Calculations on cubic NiSn$_{2}$ [Fm$\bar{3}$m] with r²SCAN-L yield an average volume per atom of 20.4 Å^3/atom.
Calculations on tetragonal KRbLiVTe$_{4}$ [I$\bar{4}$] with DFT (r2SCAN) yield a mass per unit volume of 3.786 g/cc, an average nearest-neighbor distance ⟨d$_{NN}$⟩ of 2.824 Å, a unit cell dimension a of 8.338 Å, a cell length c of 8.742 Å and an average distance from the Rb site to its 4 nearest neighbors of 3.597 Å.
With hybrid DFT (HSE06), we obtain for orthorhombic TlIn$_{4}$I$_{5}$ [Immm] (remark: doubtful) a conduction-band effective mass of 0.29 m0.
Calculations on triclinic W$_{2}$O$_{2}$I$_{5}$Br$_{3}$ [P1] with DFT (r2SCAN) (remark: doubtful: it includes the strain energy of another functional's geometry) yield an E$_{mix}$ (ref. WOBr$_{4}$ and WOI$_{4}$, both I4) of 2.744 meV atom⁻¹.
With hybrid DFT (HSE06), we obtain for CuIn2AsSe2 [I-4m2] (+3% biaxial strain in the (001) plane, other dimensions held) a calculated band gap of 0.27 eV.
Calculations on rhombohedral NaAg$_{2}$ScCl$_{6}$ [R$\bar{3}$] with DFT (r2SCAN) yield a heat of formation of -1.65 eV per atom.
Calculations on trigonal Cu$_{2}$Ga$_{2}$Ge [P$\bar{3}$m1] with DFT (PBEsol) (remark: without LO-TO splitting) yield a highest-frequency Γ mode without LO–TO splitting of 195 cm-1.
Calculations on cubic Na$_{2}$Rh [Fm$\bar{3}$m] (under 2 GPa pressure) with SCAN yield a magnetic moment of 0.33 μB/atom.
Calculations on Rb2PdO2 [Cmc21] with r²SCAN+D3(BJ)-ATM yield an average volume per atom of 18.1 Å^3/atom.
Calculations on monoclinic As$_{4}$Se$_{5}$ [P2$_{1}$/m] (under 6 GPa pressure) with r²SCAN+D3(BJ) yield a unit cell dimension a of 7.015 Å, a unit-cell parameter b of 7.640 Å, a cell length c of 7.854 Å, a mass per unit volume of 5.589 g/cc, an average nearest-neighbor distance ⟨d$_{NN}$⟩ of 2.380 Å and a min. As–1NN distance of 2.370 Å.
Calculations on LaPt2Al3 [P6/mmm] with DFT (r2SCAN) yield a c-axis resistivity scaling figure of merit (ρ$_{0λ}$) of 12.97 10⁻¹⁶ Ω m².
Calculations on Ca6SeS5 [P-62m] with hybrid DFT (HSE06) yield a conduction-band effective mass of 0.48 m0.
With r²SCAN+rVV10, we obtain for monoclinic Ba$_{3}$CoO$_{6}$ [C2/m] a magnetic moment of 0.30 μB/atom.
With hybrid DFT (HSE06), we obtain for tetragonal AlPt$_{5}$P [P4/mmm] a calculated band gap of 0.00 eV.
With hybrid DFT (HSE06), we obtain for trigonal CaH$_{2}$CdO$_{2}$Cl$_{2}$ [P3m1] a calculated band gap of 4.75 eV.
With DFT (r2SCAN), we obtain for rhombohedral KMgN$_{3}$O$_{6}$ [R3] a mass per unit volume of 2.530 g/cc, an average nearest-neighbor distance ⟨d$_{NN}$⟩ of 1.481 Å, a unit cell dimension a of 7.277 Å, a cell length c of 8.646 Å and an average distance from the K site to its 12 nearest neighbors of 2.966 Å.
Calculations on rhombohedral HgSbAs [R3m] with DFT (PBEsol) yield a θ$_{D}$ from the mean sound velocity of 141.0 K.
Calculations on tetragonal CaPdGa$_{2}$Ge [I4mm] with optB88-vdW yield an average volume per atom of 20.2 Å^3/atom.
With rev-vdW-DF2, we obtain for monoclinic K$_{3}$TaSe$_{3}$S [Cm] an average volume per atom of 32.3 Å^3/atom.
With r²SCAN-L, we obtain for rhombohedral copper aluminum telluride (CuAlTe$_{2}$) [R3m] (uniaxial [1$\bar{1}$00] strain of +4.5%) an average volume per atom of 28.1 Å^3/atom.
Calculations on tetragonal CrCo$_{5}$ [P4/mmm] with DFT (r2SCAN) yield a magnetic moment of 1.43 μB/atom.
With r²SCAN+D3(BJ), we obtain for HfTeSe [C2/m] (at 6 GPa) a softest optical mode frequency at q = 0 (negative if unstable) of 66.26 cm-1.
Calculations on tetragonal Ra$_{2}$AuInO$_{4}$ [P4/mmm] (+1.5% equibiaxial strain in (110), other strain components zero) with PET-MAD-S 1.6 (machine-learned potential) yield a strain energy E$_{s}$ of 4.810 meV atom⁻¹ and a mean in-plane normal stress in the tension-positive convention of 2.615 GPa.
Calculations on tetragonal NbTiC [P4/nmm] with DFT (PBEsol) yield a single-crystal elastic constant C33 of 282.2 GPa, a single-crystal elastic constant C44 of 102.4 GPa, a Drude ħω_p (rms average over x, y and z) of 4.393 eV, a basal-plane Drude plasma energy ħω_p of 5.270 eV, a (ρλ)_avg over directions of 11.50 10⁻¹⁶ Ω m² and an in-plane ρ$_{0}$ × λ (⊥ c) of 8.057 10⁻¹⁶ Ω m².
With SCAN+rVV10, we obtain for tetragonal Sc$_{2}$AsO$_{2}$ [I4/mmm] an electronic density of states near the Fermi level (within about 0.2 eV) of 0.124 states/eV per atom.
With DFT (r2SCAN), we obtain for orthorhombic Ca$_{2}$ZnNi$_{2}$ [Immm] (biaxial ε$_{∥}$ = +1.6%, (100) plane) an average volume per atom of 19.2 Å^3/atom.
Calculations on hexagonal Zr$_{2}$ZnAl$_{3}$ [P6$_{3}$/mmc] with DFT (PBEsol) yield a ρ$_{ph}$(300 K) in the ab plane of 37.80 micro-ohm cm, a phonon-limited resistivity along the c axis at 300 K of 21.79 micro-ohm cm, an electron-phonon mass enhancement parameter λ of 0.173 and an electron mean free path (EMFP) at 300 K of 8.044 nm.
Calculations on tetragonal Cu$_{5}$InGe [P4/mmm] with mBEEF yield an electronic density of states near the Fermi level (within about 0.2 eV) of 0.327 states/eV per atom.
With DFT (r2SCAN), we obtain for orthorhombic BeCd$_{4}$Se$_{3}$Te$_{2}$ [Imm2] (remark: without LO-TO splitting) a highest-frequency Γ mode without LO–TO splitting of 436 cm-1.
With WC, we obtain for hexagonal HfZrCTe [P$\bar{6}$m2] a calculated band gap of 0.00 eV.
Calculations on monoclinic strontium orthogermanate (Sr$_{2}$GeO$_{4}$) [P2$_{1}$/m] (under 6 GPa pressure) with DFT (r2SCAN) yield an average volume per atom of 14.4 Å^3/atom.
Calculations on rhombohedral PdNi$_{2}$Sn$_{4}$ [R$\bar{3}$m] (under 8 GPa pressure) with DFT (PBEsol) (remark: without LO-TO splitting) yield a highest-frequency Γ mode without LO–TO splitting of 249 cm-1.